Calculated properties

Y2Pt4NiGa3 (space group C222), Au substituting for Pt (site 2 of 3), 1 in 12 by DFT-r2SCAN -> density of electronic states g(E) within roughly 0.4 eV on either side of the Fermi level 0.525 states/eV per atom
La10Ge3As3 (space group P-62m), Si(Ge), on 1 of 6 sublattice sites by DFT-r2SCAN -> density of electronic states g(E) within roughly 0.4 eV on either side of the Fermi level 0.925 states/eV per atom
Al7Cu (space group P4/mmm), Cu(Al)⁰ (site 4 of 4), calculated in a cell of 32 atoms by DFT-PBEsol -> density of electronic states g(E) within roughly 0.4 eV on either side of the Fermi level 0.366 states/eV per atom
La2NiN2 (space group I4/mmm), O substituting for N, 1 in 10 by r²SCAN+rVV10 (remark: doubtful: the average over energy may be far from the value at the Fermi level itself, and can even change the other way) -> density of electronic states g(E) within roughly 0.4 eV on either side of the Fermi level 0.240 states/eV per atom
hexagonal yttrium disilicide, Pd(Si), on 1 of 16 sublattice sites by DFT-r2SCAN -> density of electronic states g(E) within roughly 0.4 eV on either side of the Fermi level 0.407 states/eV per atom
SrScSb (space group I4/mmm) by GAM -> density of electronic states g(E) within roughly 0.4 eV on either side of the Fermi level 1.142 states/eV per atom
TaTi4C5 (space group I4/m), Si substituting for C (next to 2 Ta and 4 Ti), 1 in 15 by DFT-HSE06 -> density of electronic states g(E) within roughly 0.4 eV on either side of the Fermi level 0.168 states/eV per atom
Sr3Ga8 (space group P-1), neutral Sr vacancy (14-fold site), 44-atom cell by DFT-r2SCAN -> density of electronic states g(E) within roughly 0.4 eV on either side of the Fermi level 0.376 states/eV per atom
V6SiC3 (space group P21/m), Bi substituting for Si, 1 in 4 by DFT-HSE06 -> density of electronic states g(E) within roughly 0.4 eV on either side of the Fermi level 0.467 states/eV per atom
NiFeZr6 (space group Fmmm) by DFT-PBEsol -> density of electronic states g(E) within roughly 0.4 eV on either side of the Fermi level 1.065 states/eV per atom, spin polarization near the Fermi level -2.66 %, largest on-site spin moment 0.494 μ_B
hexagonal close-packed silver by optB88-vdW -> density of electronic states g(E) within roughly 0.4 eV on either side of the Fermi level 0.273 states/eV per atom
IrPt3Ge4 (space group Pm) by r²SCAN-L -> density of electronic states g(E) within roughly 0.4 eV on either side of the Fermi level 0.272 states/eV per atom
GaNi4Sc2Ge3 (space group P-4m2) by DFT (LDA) -> density of electronic states g(E) within roughly 0.4 eV on either side of the Fermi level 0.620 states/eV per atom
Al6Zn2Ni (space group P31m), Ni(Al)⁰ (4-fold site), calculated in a cell of 27 atoms by r²SCAN+rVV10 -> density of electronic states g(E) within roughly 0.4 eV on either side of the Fermi level 0.347 states/eV per atom
IrRb2ClBr5 (space group I4mm) by DFT-PBEsol -> density of electronic states g(E) within roughly 0.4 eV on either side of the Fermi level 0.634 states/eV per atom, spin polarization near the Fermi level -30.07 %, largest on-site spin moment 0.475 μ_B
Al5Mo (space group R-3c), Ga(Al) (next to 9 Al and 3 Mo), on 1 of 40 sublattice sites by DFT-r2SCAN -> density of electronic states g(E) within roughly 0.4 eV on either side of the Fermi level 0.243 states/eV per atom
Ti2NbRh3 (space group P4/mmm), neutral Rh-on-Ti antisite, 24-atom cell by r²SCAN+SOC -> density of electronic states g(E) within roughly 0.4 eV on either side of the Fermi level 0.760 states/eV per atom
MoW2SiC4 (space group P3m1) by v2-sregTM -> density of electronic states g(E) within roughly 0.4 eV on either side of the Fermi level 0.503 states/eV per atom
Zr3Li (space group I4/mmm), W(Li), on 1 of 8 sublattice sites by DFT-HSE06 -> density of electronic states g(E) within roughly 0.4 eV on either side of the Fermi level 0.856 states/eV per atom
Pd2TiSc (space group P4/mmm), v(Ti)⁰, calculated in a cell of 32 atoms by HISS -> density of electronic states g(E) within roughly 0.4 eV on either side of the Fermi level 0.612 states/eV per atom
YMg15 (space group P-6m2) by HISS -> density of electronic states g(E) within roughly 0.4 eV on either side of the Fermi level 0.385 states/eV per atom
Rh5AgSe8 (space group F-43m), Te(Se) (next to 4 Rh), dopant: Te, 12.5% by LAK -> density of electronic states g(E) within roughly 0.4 eV on either side of the Fermi level 0.481 states/eV per atom
CaB2NbO6 (space group R-3), v(Nb)⁰, calculated in a cell of 40 atoms by r²SCAN-L -> density of electronic states g(E) within roughly 0.4 eV on either side of the Fermi level 0.294 states/eV per atom
Ni3Co5Fe2 (space group P3m1) by rMS-RPBEl -> density of electronic states g(E) within roughly 0.4 eV on either side of the Fermi level 0.951 states/eV per atom, spin polarization near the Fermi level -59.48 %, largest on-site spin moment 2.506 μ_B